At the GGA-PBE level, the (110) surface of antifluorite Na2S in Fm-3m (9.3 Å film) shows an electron affinity (EA) of 2.3 eV.

According to GFN1-xTB (tight binding), C1 Ge7 Si8 in No. 38 has a density of states N(E) averaged over approximately E_F ± 0.4 eV of 0.085 states/eV per atom.